Compound	Space group	Case	Method	Theoretical bandgap [eV]
Co₂OSSb₂	Pm	+1.5% (010) biaxial strain, out-of-plane dimension fixed	PBE	0.0